Crystal	Symmetry	Case	Functional	Remark	Highest Γ-point phonon frequency [1/cm]
B5AlN5P	P3m1	-	MACE-MPA-0 (machine-learned potential)	without LO-TO splitting	1102
Cr2AgK3O8	P-3m1	in the unit cell of K3NaCr2O8	GGA-PBE	without LO-TO splitting	957
GaInAsSb	R3m	biaxial ε_∥ = +2.4%, (0001) plane	GGA-PBE	without LO-TO splitting	200
Ge3Si	C2/m	uniaxial [001] strain of +2%	MACE-MPA-0 (machine-learned potential)	without LO-TO splitting	401